Computed values

Within PBE+D3(BJ), Cd substituting for Hg (site 3 of 6) in Hg2SSe (space group P3m1) (1 in 18) (remark: doubtful: it includes the strain energy of another functional's geometry) is found to have a substitution energy of -0.86 eV. Within PET-OMat-S (machine-learned potential), As(S) in tetragonal CdHgSTe (space group P-4m2, No. 115) (1 in 8) is found to have a substitution energy of 1.08 eV. Si substituting for N in Li5NCl2 (space group R-3m) (1 in 4) was studied in SCAN (remark: doubtful: it includes the strain energy of another functional's geometry), where its substitution energy equals 3.91 eV. Within DFT (r2SCAN), Zn(Al) (site 4 of 4) in rhombohedral Al4P3Sb (space group R3m, No. 160) (1 in 16) (remark: doubtful) is found to have a substitution energy of 0.70 eV. Within DFT (r2SCAN), Cl(O) (3-fold site) in orthorhombic strontium stannate (space group Imma, No. 74) (1 in 24) is found to have a substitution energy of 3.81 eV. Within DFT-PBEsol, Si(B) in trigonal AlBN2 (space group P3m1, No. 156) (under -1% of biaxial strain in the (0001) plane, 1 in 9) is found to have a substitution energy of 1.45 eV. Within DFT (r2SCAN), Cl(S) (next to 5 Zr) in tetragonal Zr3HfSi4S4 (space group I4mm, No. 107) (1 in 8) is found to have a substitution energy of 0.83 eV. As(Te) in orthorhombic AlNaSTe (space group Pmm2, No. 25) (1 in 8) was studied in DFT-PBEsol (remark: doubtful), where its substitution energy equals 0.50 eV. Ge substituting for Ga (site 4 of 4) in Ga4PAs3 (space group R3m) (under -0.5% of biaxial strain in the (0001) plane ({111} on the underlying cubic axes), 1 in 16) was studied in DFT (r2SCAN) (remark: doubtful: it includes the strain energy of another functional's geometry), where its substitution energy equals 1.65 eV. Pt substituting for Au in AuSb2 (space group Pa-3) (1 in 8) was studied in DFT-PBE, where its substitution energy equals -0.96 eV. Ge(Sb) in trigonal Al2AsSb (space group P3m1, No. 156) (1 in 9) was studied in DFT-PBE, where its substitution energy equals 0.56 eV. Within PET-MAD-S 1.6 (machine-learned potential), Ta substituting for Nb in NbSiC2 (space group P63mc) (1 in 8) is found to have a substitution energy of -0.14 eV. Within vdW-DF-cx, Ga(Si) (site 3 of 5) in monoclinic Sn2Si5Ge7 (space group Cm, No. 8) (1 in 15) (remark: doubtful: it includes the strain energy of another functional's geometry) is found to have a substitution energy of -0.36 eV. Within DFT-PBEsol, Mn(Fe) in rhombohedral FeBi2ScO6 (space group R3, No. 146) (1 in 4) (remark: not the ground state) is found to have a substitution energy of -0.96 eV. Within DFT (r2SCAN), N(Se) in trigonal Sn3SeTe2 (space group P-3m1, No. 164) (1 in 4) (remark: doubtful) is found to have a substitution energy of 2.17 eV. Within PET-OMat-S (machine-learned potential), In substituting for Li in LiB4Ge (space group Pmmm) (1 in 4) is found to have a substitution energy of 1.85 eV. Within DFT (LDA), O(N) in orthorhombic Zr2CN (space group Pmmm, No. 47) (under +3% of biaxial strain in the (100) plane ({110} on the underlying cubic axes), 1 in 8) (remark: doubtful: it includes the strain energy of another functional's geometry) is found to have a substitution energy of -1.67 eV. Within PET-OMat-S (machine-learned potential), Pd(Pt) (site 2 of 8) in monoclinic Pt2GeSi (space group Pm, No. 6) (1 in 16) is found to have a substitution energy of 0.07 eV. Within DFT-PBE, In(Ge) in cubic Si3GeC4 (space group P-43m, No. 215) (1 in 4) (remark: doubtful) is found to have a substitution energy of 2.88 eV. Within DFT (r2SCAN), Se(Br) in tetragonal Bi2YO4Br (space group P4/mmm, No. 123) (1 in 4) (remark: doubtful) is found to have a substitution energy of 2.51 eV. Te(S) in hexagonal cadmium sulfide (1 in 24) was studied in DFT-PBEsol, where its substitution energy equals 0.77 eV. I substituting for Se (site 1 of 4) in WMoS2Se2 (space group P3m1) (1 in 12) was studied in PBE+D3(BJ), where its substitution energy equals 1.44 eV. Sn substituting for Al in InGaAlAs3 (space group Pmm2) (1 in 4) was studied in SevenNet-0 (machine-learned potential), where its substitution energy equals 1.04 eV. Within MACE-MPA-0+D3(BJ) (machine-learned potential), Al substituting for Ge in Ge3Si3N8 (space group R3) (1 in 6) is found to have a substitution energy of -1.87 eV.